Calculated properties

Formula	Symmetry	Case	Theory	Calculated electronic band gap [eV]
orthorhombic Sn₂SSe₃	Pmn2₁	-	HSE	1.3
monoclinic CoPdNi₄	C2/m	under uniaxial strain of -1.5% in the [100] direction	HSE	0.0
rhombohedral LaMgPS	R3̄m	-	GGA-PBEsol	1.3
Sn3Pb	I-42d	-	HSE	0.0
Be2SnGePAs3	P1	at 1.5 GPa	r2SCAN50	3.3
monoclinic IrSnTe₄	C2/m	P2/m-ordered, unlike-pair fraction 0%	HSE	0.0
Sr2CaMgCl8	Cmmm	-1% biaxial strain in the (100) plane	TM	4.9
SiGeS4	I-4	-3% biaxial strain in the (100) plane	HSE12s	3.7
trigonal GaSF	P3m1	-	DD-r2SCANH	5.7
orthorhombic CoSi₂	Pnnm	-	vdW-DF-C09	0.0
CS2	Cmce	+4.5% biaxial strain in the (010) plane	TASK	4.2
trigonal LaAuSeSO₈	P3m1	-	evGW@r2SCAN	5.1
trigonal InBNSb	P3m1	-	DFT-LDA	0.0
NaMg2AlSeS3	Cm	-	CAM-B3LYP	6.9
MgCoSn2O6	R3	-	HSE	2.9
monoclinic C₅FeO₅	C2/c	at 1 GPa	HSE06+D3	4.8